With GGA-PBE, we obtain for neutral B in an interstitial position (B_i) in δ-MoN in No. 186 (supercell size: 32 atoms, chemical potential limit: Mo-rich) a formation energy E_f of 3.67 eV.
With DFT-LDA, we obtain for Hf2CH in No. 166 an average DOS within approximately ±0.2 eV of the Fermi level of 0.481 states/eV per atom and a mean Fermi velocity ⟨vF⟩ of 4.420 10⁵ m/s.